Computed values

An O atom (bonded to 1 In, 1 Ga and 1 Zn; 2.83 Å from the defect) at an O vacancy (charge 0; the missing O was bonded to 1 In and 2 Ga; nearest metals Ga at 1.8 Å, In at 1.8 Å, Ga at 2.6 Å, Ga at 3.3 Å and Ga at 3.3 Å) in non-crystalline In–Ga–Zn oxide with [In]:[Ga]:[Zn] = 1:4:1 was studied in LAK on r²SCAN geometries (remark: such values missed their lab check; a learned potential made the glass), where its oxygen-17 quadrupolar coupling C_Q equals 5.30 MHz.
An O atom (bonded to 2 In and 2 Ga; 3.36 Å from the defect) at an O vacancy (charge +2; the missing O was bonded to 1 In and 2 Ga; nearest metals Ga at 2.4 Å, In at 2.5 Å, Ga at 2.5 Å, In at 3.1 Å and Ga at 3.6 Å) in amorphous In-Ga oxide (In:Ga = 1:2) was studied in LAK on r²SCAN geometries (remark: such values missed their lab check; a learned potential made the glass; includes a lasting rearrangement of the glass), where its oxygen-17 quadrupolar coupling C_Q equals 3.28 MHz.
Within LAK on r²SCAN geometries, an O atom (neighbours Ga at 1.89 Å (which has 4 O), In at 2.16 Å (4 O), In at 2.19 Å (5 O), In at 2.44 Å (5 O); 2.53 Å from the defect) at an O vacancy holding one H (charge +1; as H on metal; the missing O was bonded to 3 In; nearest metals In at 2.1 Å, In at 2.2 Å, In at 2.6 Å, Ga at 2.7 Å and Ga at 3.2 Å) in amorphous In-Ga-Zn oxide (In:Ga:Zn = 2:1:3) (remark: such values missed their lab check; a learned potential made the glass) is found to have an oxygen-17 quadrupolar coupling C_Q of 2.97 MHz and a quadrupole asymmetry parameter η of 0.62.
An O atom (bonded to 2 In and 1 Ga; 3.90 Å from the defect) at interstitial H (charge -1; as H on metal; nearest metals Ga at 1.5 Å, Ga at 2.7 Å, Ga at 2.8 Å, Ga at 3.2 Å and Zn at 3.3 Å) in low-density amorphous structure of InGaZnO4 at 5.53 grams per cubic centimetre was studied in r2SCAN meta-GGA (remark: such values missed their lab check; a learned potential made the glass; usually not the lowest form at this charge; includes a lasting rearrangement of the glass), where its oxygen-17 quadrupolar coupling C_Q equals 5.42 MHz and its quadrupole asymmetry parameter η equals 0.32.
An O atom (bonded to 1 In and 2 Ga; 3.85 Å from the defect) at an O vacancy holding one H (charge +1; as H on metal; the missing O was bonded to 1 In and 2 Ga; nearest metals Ga at 1.8 Å, Ga at 2.0 Å, In at 2.6 Å, In at 3.3 Å and In at 3.3 Å) in amorphous In-Ga mixed oxide with a molar In-to-Ga ratio of 2:1 was studied in LAK on r²SCAN geometries (remark: such values missed their lab check; a learned potential made the glass), where its oxygen-17 quadrupolar coupling C_Q equals 5.20 MHz.
Within HSE06 on r²SCAN geometries, an O atom (bonded to 2 In, 1 Ga and 1 Zn at 1.86 to 2.38 Å) in non-crystalline In–Ga–Zn oxide with [In]:[Ga]:[Zn] = 1:2:1 (pristine, quenched model 6) (remark: such values missed their lab check; a learned potential made the glass) is found to have an oxygen-17 quadrupolar coupling C_Q of -3.70 MHz.
Within LAK on r²SCAN geometries, an O atom (bonded to 2 Ga and 2 Zn; 2.94 Å from the defect) at an O vacancy holding one H (charge +1; as H on metal; the missing O was bonded to 1 Ga and 2 Zn; nearest metals Zn at 1.7 Å, Zn at 2.0 Å, Ga at 2.9 Å, Ga at 3.0 Å and Ga at 3.4 Å) in amorphous Ga-Zn mixed oxide with a molar Ga-to-Zn ratio of 1:1 (remark: such values missed their lab check; a learned potential made the glass) is found to have an oxygen-17 quadrupolar coupling C_Q of 3.15 MHz.
An O atom (neighbours Ga at 1.87 Å (which has 4 O), Ga at 1.89 Å (4 O), Ga at 2.04 Å (5 O); 3.32 Å from the defect) at an O vacancy with one H 2.5 Å away (charge -1; as H on metal; the missing O was bonded to 2 Ga and 2 Zn; the metals nearest to the vacant site are Zn at 1.6 Å, Ga at 2.1 Å, Ga at 2.2 Å, Zn at 2.4 Å and Ga at 3.6 Å) in amorphous Ga-Zn mixed oxide with a molar Ga-to-Zn ratio of 2:1 was studied in HSE06 on r²SCAN geometries (remark: such values missed their lab check; a learned potential made the glass; metals trap two of the electrons), where its oxygen-17 quadrupolar coupling C_Q equals 5.73 MHz and its quadrupole asymmetry parameter η equals 0.12.
An O atom (bonded to 1 In and 2 Zn; 2.52 Å from the defect) at an O vacancy with one H 2.0 Å away (charge -1; as H on metal; the missing O was bonded to 1 In and 3 Zn; the metals nearest to the vacant site are In at 1.6 Å, Zn at 1.9 Å, Zn at 2.1 Å, Zn at 2.6 Å and Zn at 3.3 Å) in amorphous In-Zn mixed oxide with a molar In-to-Zn ratio of 1:1 was studied in LAK on r²SCAN geometries (remark: such values missed their lab check; a learned potential made the glass; it may ionize in a larger cell; metals trap two of the electrons, and in HSE06 such forms are almost never as stable as charge +1), where its oxygen-17 quadrupolar coupling C_Q equals 4.23 MHz.
An O atom (bonded to 2 In and 1 Ga; 3.99 Å from the defect) at interstitial H (charge -1; as a hydroxyl; nearest metals In at 2.5 Å, Ga at 2.7 Å, In at 2.8 Å, In at 2.8 Å and In at 3.1 Å) in amorphous In-Ga mixed oxide with a molar In-to-Ga ratio of 3:1 was studied in r2SCAN meta-GGA (remark: such values missed their lab check; a learned potential made the glass; metals trap two of the electrons, and in HSE06 such forms are almost never as stable as charge +1), where its oxygen-17 quadrupolar coupling C_Q equals 4.37 MHz and its quadrupole asymmetry parameter η equals 0.54.
Within HSE06 on r²SCAN geometries, an O atom (bonded to 1 In and 1 Ga; to 1 In and 2 Ga without the defect; 2.45 Å from the defect) at an O vacancy with two H 4.2 and 7.2 Å away (charge +2; as one H on metal and a hydroxyl; the missing O was bonded to 3 Ga; the metals nearest to the vacant site are Ga at 1.9 Å, Ga at 2.2 Å, Ga at 2.3 Å, Ga at 3.0 Å and Ga at 3.0 Å) in amorphous In-Ga mixed oxide with a molar In-to-Ga ratio of 1:5 (remark: such values missed their lab check; a learned potential made the glass) is found to have an oxygen-17 quadrupolar coupling C_Q of 5.75 MHz.
Within r2SCAN meta-GGA, an O atom (bonded to 2 Ga and 1 Zn at 1.81 to 2.02 Å) in amorphous Ga-Zn mixed oxide with a molar Ga-to-Zn ratio of 5:1 (pristine, quenched model 4) (remark: such values missed their lab check; a learned potential made the glass) is found to have an oxygen-17 quadrupolar coupling C_Q of 5.30 MHz and a quadrupole asymmetry parameter η of 0.44.
Within LAK on r²SCAN geometries, an O atom (bonded to 3 Ga; 3.77 Å from the defect) at an O vacancy holding one H (charge -1; as H on metal; the missing O was bonded to 3 Ga; nearest metals Ga at 1.9 Å, Ga at 2.0 Å, Ga at 2.2 Å, Ga at 3.0 Å and Ga at 3.2 Å) in glassy Ga2O3 (remark: such values missed their lab check; a learned potential made the glass; metals trap two of the electrons) is found to have an oxygen-17 quadrupolar coupling C_Q of 3.68 MHz.
An O atom (bonded to 1 In and 2 Ga; 3.37 Å from the defect) at interstitial H (charge -1; as H on metal; nearest metals Ga at 1.9 Å, In at 1.9 Å, Ga at 3.0 Å, Ga at 3.2 Å and Ga at 3.3 Å) in amorphous In-Ga-Zn oxide (In:Ga:Zn = 2:3:1) was studied in HSE06 on r²SCAN geometries (remark: such values missed their lab check; a learned potential made the glass; usually not the lowest form at this charge), where its oxygen-17 quadrupolar coupling C_Q equals 5.68 MHz.
Within r2SCAN meta-GGA, an O atom (bonded to 1 In and 2 Ga; 3.83 Å from the defect) at interstitial H (charge +1; as a hydroxyl; nearest metals Zn at 2.4 Å, In at 2.6 Å, Zn at 2.8 Å, Ga at 3.2 Å and Ga at 3.4 Å) in amorphous In-Ga-Zn oxide (In:Ga:Zn = 3:2:1) (remark: such values missed their lab check; a learned potential made the glass; the sign means little, as η is near 1) is found to have an oxygen-17 quadrupolar coupling C_Q of 4.19 MHz and a quadrupole asymmetry parameter η of 0.94.
An O atom (bonded to 1 In and 3 Zn; 3.63 Å from the defect) at an O vacancy (charge 0; the missing O was bonded to 2 In and 1 Zn; nearest metals Zn at 1.2 Å, In at 1.9 Å, In at 2.1 Å, Zn at 3.2 Å and Zn at 3.4 Å) in amorphous In-Zn mixed oxide with a molar In-to-Zn ratio of 1:3 was studied in HSE06 on r²SCAN geometries (remark: such values missed their lab check; a learned potential made the glass), where its oxygen-17 quadrupolar coupling C_Q equals -3.30 MHz.